{"formula": "WZ aluminum arsenide", "case": "(10-10) slab, film thickness 3.5 Å", "xc": "DFT (PBE)", "mean distance to the nearest neighbour [Å]": 2.422, "distance between the film's outermost nuclei [Å]": 1.757, "shortest distance between two atoms [Å]": 2.422}